Crystal, Symmetry, Case, Theory, Remark, Result, experiment
trigonal intermetallic Co3Ni2Pd, #164, -, DFT (PBE), -, density 9.413 g/cm³; nearest-neighbor distance averaged over all atoms 2.486 Å; lattice parameter a 2.566 Å; cell parameter along the c axis 12.40 Å; Pd-site bond length averaged over the 12 nearest neighbours 2.621 Å, -
monoclinic tungsten molybdenum nitride W4MoN5, #8, -, DFT (r2SCAN), -, theoretical energy gap 0.0 eV, -
rhombohedral Al4C2Sn, #160, -, DFT (PBE), -, density of states within about 0.2 eV of the Fermi energy 0.216 states/eV per atom, -
rhombohedral hafnium titanium nitride HfTi3N4, #166, -1% strain applied along the [0001] axis, SCAN, -, density of states within about 0.2 eV of the Fermi energy 0.374 states/eV per atom, -
InGaSSe, -, "sheet, +1.5% biaxial strain in its plane", DFT (PBE), doubtful, IP 6.1 eV, -
monoclinic zirconium palladium sulfide ZrPdS4, #10, -, r2SCAN+rVV10, -, E_f -1.0 eV per atom, -
rhombohedral gallium aluminum oxide GaAlO3, #167, fixed InAlO3 cell, PBE+D3(BJ), -, average electron effective mass 0.24 m_e, -
C14 TiMn2, -, -1% (0001) biaxial strain, DFT (LDA), -, theoretical energy gap 0.0 eV, -
hexagonal aluminum tantalum selenide AlTaSe4, #187, -, PBE+D3(BJ), -, lattice parameter a 3.467 Å; cell parameter along the c axis 24.06 Å; density 6.946 g/cm³; nearest-neighbor distance averaged over all atoms 2.575 Å, -
rhombohedral Bi3InSe3Te3, #160, -, PBE+D3(BJ), -, E_f -0.3 eV per atom, -
TiCo2Al, P4/mmm, +2% biaxial strain in the (001) plane, DFT (PBE), -, total magnetic moment per atom 0.0 Bohr magnetons per atom, "unstrained TiCo2Al (L2_1 Heusler, Fm-3m): saturation moment per atom = 0.185 μB"
orthorhombic tin carbide Sn5C3, #25, -, DFT (PBEsol), -, E_f 0.8 eV per atom, -